RuFrCl6 (space group #166) by r2SCAN+rVV10 shifted to the HSE06 gap -> ordinary refractive index at 589 nm 3.44, refractive index n_c at 589 nm 2.93
Mg3Eu2H10 (space group #12) by DFT-r2SCAN -> E_f -0.43 eV per atom
PaScLi2Te4 (space group #10) by r2SCAN+rVV10 -> Sc 3d PDOS at E_F (states/eV/Sc atom) 0.77, Pa 6d PDOS at E_F (states/eV/Pa atom) 0.28, Pa 5f PDOS at E_F (states/eV/Pa atom) 1.35, Te 5s PDOS at E_F (states/eV/Te atom) 0.003, Te 5p PDOS at E_F (states/eV/Te atom) 0.038
Zn3TiHf (space group #63) by DFT-r2SCAN -> mean atomic volume 16.2 Å^3/atom
TiVRuSn (space group F-43m) by DFT-r2SCAN -> ε″ (interband, 0.5 eV) 0.00, ε″ (interband, 0.75 eV) 0.01, ε″ (interband, 1 eV) 0.75, ε″ (interband, 1.25 eV) 2.0, ε″ (interband, 1.5 eV) 7.7, ε″ (interband, 2 eV) 23
Rb2YPuO6 (space group Fm-3m) by DFT-r2SCAN -> electron DOS effective mass 20 mₑ, effective density of states in the conduction band at 300 K 2.3e+21 per cm³, energy offset of the next same-spin conduction band 0.00 eV, hole mass 6.7 mₑ, hole DOS mass m_dh 31 mₑ, valence-band effective DOS at 300 K 4.4e+21 per cm³
Al5ZnHf2 (space group #55) by DFT-r2SCAN -> nearest-neighbour bond length d(Zn–Al) 2.83 Å, nearest-neighbour bond length d(Hf–Al) 2.85 Å
LiUO2(BO3) (space group P21/c) by DFT-r2SCAN -> E(VB) − E(VB−1) 0.00 eV
RhNi2MgB (space group #123) by DFT-r2SCAN -> Ni 3d PDOS at E_F (states/eV/Ni atom) 0.11, Rh 4d PDOS at E_F (states/eV/Rh atom) 0.094, B 2p PDOS at E_F (states/eV/B atom) 0.012
Au6Pd5Ti (space group #65) by DFT-r2SCAN -> reflectivity for light of wavelength 450 nm 60 %, reflectivity for light of wavelength 550 nm 64 %, reflectivity for light of wavelength 633 nm 64 %, reflectivity for light of wavelength 650 nm 65 %
Cu3Pt2Ni2 (space group #12) by DFT-r2SCAN -> largest sphere-integrated spin magnetic moment 0.79 Bohr magnetons
VCrO3 (space group #161) by r2SCAN+U -> second-order elastic constant C11 364 GPa, second-order elastic constant C12 147 GPa, second-order elastic constant C13 170 GPa, second-order elastic constant C33 355 GPa, second-order elastic constant C44 111 GPa, second-order elastic constant C14 -7.4 GPa